First-principles data

1. hexagonal PdCa3Ba (P6_3/mmc): r2SCAN+SOC (remark: doubtful) electronic DOS in a window of about ±0.2 eV centered on the Fermi energy 0.862 states/eV per atom
2. tetragonal InPtRh2 (I4/mmm): PBEsol stiffness matrix element C13 189.1 GPa, stiffness matrix element C33 298.6 GPa, stiffness matrix element C44 111.9 GPa, Poisson's ratio (Voigt–Reuss–Hill average) 0.336, polycrystalline longitudinal sound velocity 4.867 km s⁻¹, polycrystalline transverse sound velocity 2.417 km s⁻¹
3. monoclinic ordered Mg0.2Zn0.8Se0.8Te0.2 (Cm), (010) surface plane, 6.1-Å-thick slab: PBEsol surface energy γ 0.42 J/m²
4. tetragonal AlAg (P4/mmm): SOGGA electronic DOS in a window of about ±0.2 eV centered on the Fermi energy 0.344 states/eV per atom
5. hexagonal InPt3 (P6_3/mmc), neutral indium vacancy, 24-atom supercell, In-rich conditions: PET-OMat-S (machine-learned potential) formation energy E_f 2.77 eV
6. tetragonal PdTi2Ge2 (P4/mbm): PBEsol bulk modulus 153 GPa
7. orthorhombic InSc2Mg (Pmmm), (110) surface plane, 10.3-Å-thick slab: SG4 theoretical VBM–CBM gap 0.00 eV
8. monoclinic AuPd3Cr (C2/c), (001) surface plane, 9.0-Å-thick slab: r²SCAN (remark: not the ground state) net magnetic moment μ 0.80 μ_B/atom
9. trigonal Sn2TaTi3 (P-3m1), (10-10) surface plane, 16.1-Å-thick slab: rVV10 (remark: doubtful: it includes the strain energy of another functional's geometry) surface energy γ 1.74 J/m²
10. hexagonal CoNb (P6_3/mmc), neutral niobium vacancy (16-fold site), 36-atom supercell, Nb-rich conditions: r²SCAN formation energy E_f 2.72 eV
11. trigonal Sc3AsS2 (P-3m1), (10-10) surface plane, 9.6-Å-thick slab: PBEsol surface energy γ 1.40 J/m²
12. monoclinic Hg2PdRb2Cl8 (C2/m): BLYP theoretical largest Eg near the Fermi energy 1.859 eV, theoretical E_LUMO − E_HOMO 1.859 eV
13. Ti4CuAl3 (R3m): PBEsol electronic DOS in a window of about ±0.2 eV centered on the Fermi energy 0.799 states/eV per atom
14. orthorhombic Al4CoTi (Amm2): PBEsol electronic DOS in a window of about ±0.2 eV centered on the Fermi energy 0.585 states/eV per atom
15. rhombohedral ZnAg2La (R-3m): HSEsol+SOC electronic DOS in a window of about ±0.2 eV centered on the Fermi energy 0.611 states/eV per atom, average band velocity magnitude at EF 5.592 10⁵ m/s
16. trigonal PoSbBr (P3m1): LDA (remark: doubtful: the gap is so narrow that the bands may be crossed or inverted) theoretical min. direct gap 0.053 eV
17. monoclinic Al5Co2Ti (P2/m): OFR2 electronic DOS in a window of about ±0.4 eV centered on the Fermi energy 0.613 states/eV per atom
18. monoclinic K2HSBr (P2_1/m), neutral interstitial sulfur, calculated in a cell of 40 atoms: HSE06 maximum host-atom displacement 0.854 Å
19. tetragonal ordered Cd0.8Hg0.2O (I4/m): SevenNet-0 (machine-learned potential) stiffness matrix element C44 42.47 GPa, Poisson's ratio (Voigt–Reuss–Hill average) 0.368, polycrystalline longitudinal sound velocity 4.521 km s⁻¹, polycrystalline transverse sound velocity 2.063 km s⁻¹, elastic Debye temperature θD 287.6 K
20. W2Ag2CuAl3 (P4mm), neutral Cu-on-W antisite (next to 4 Ag and 8 Al), 32-atom cell, from the pure elements: HSE06 (remark: doubtful: it includes the strain energy of another functional's geometry) formation energy E_f -1.08 eV
21. MgAs2 (I4122): r²SCAN cell length a 7.945 Å, cell parameter along the c axis 4.602 Å
22. tetragonal ordered Hf0.5Zr0.5GeAs (P4mm), neutral arsenic vacancy (9-fold site), vs. pure elements, 24 atoms/cell: HSE06 (remark: doubtful: it includes the strain energy of another functional's geometry) formation energy E_f 2.35 eV
23. AgBrCl, neutral chlorine vacancy in a sheet, calculated in a cell of 36 atoms: HSEsol (remark: doubtful: the run may have ended in a false, metastable or unconverged electronic or spin state) electronic DOS in a window of about ±0.4 eV centered on the Fermi energy 0.646 states/eV per atom
24. tetragonal Cu8Sb (I4/mmm), neutral interstitial hydrogen atom, 27-atom supercell, Cu-rich conditions: PBEsol formation energy E_f 0.27 eV
25. low-temperature orthorhombic lanthanum cuprate: PBEsol+DMFT largest lasting magnetic moment of any d shell in the paramagnetic regime 0.790 μ_B, maximum instantaneous local moment of a d shell 0.918 μ_B
26. monoclinic CuSr2P2O8 (C2/m), (001) surface plane, 6.3-Å-thick slab: HISS (remark: not the ground state) net magnetic moment μ 0.08 μ_B/atom
27. Zn5S2SeTe2 (Cm), I substituting for S (site 1 of 2), 1 in 6: LDA (remark: doubtful: it includes the strain energy of another functional's geometry) substitution energy 2.04 eV
28. tetragonal CoMoVTi (P4mm): PBEsol electronic DOS in a window of about ±0.4 eV centered on the Fermi energy 1.007 states/eV per atom
29. tetragonal InTa4 (I4/m), (001) surface plane, 3.5-Å-thick slab: PET-MAD-S 1.6 (machine-learned potential) surface energy γ 2.39 J/m²
30. monoclinic Ti2SiO6 (Cc): optB88-vdW (remark: doubtful: it includes the strain energy of another functional's geometry) mixing enthalpy with respect to C2/c SiO2 and C2/c TiO2 13.54 meV atom⁻¹
31. tetragonal Al5NiPt2Ru2 (P4/mmm), (110) surface plane, 4.3-Å-thick slab: HSE06 (remark: doubtful) electronic DOS in a window of about ±0.2 eV centered on the Fermi energy 0.430 states/eV per atom
32. orthorhombic BiAgCs2 (Cmcm): HSE06 theoretical VBM–CBM gap 1.32 eV